Simulation summary

## TaVSi in Pnma
r²SCAN results
bulk modulus B: 221 GPa

## BaMgB₂O₅ in P2₁/c
r²SCAN results
bulk modulus B: 74 GPa